Simulation summary

Task: estimate the r²SCAN result for fcc Ir Σ7 (321)[-111] symmetrical tilt boundary containing Ru (most stable site, one solute atom per 0.83 nm²).
Answer: shortest Ru-Ir distance from the solute 2.59 Å, Bader charge on the Ru solute atom 0.38 e and site volume of the Ru solute from Voronoi tessellation 13.8 Å3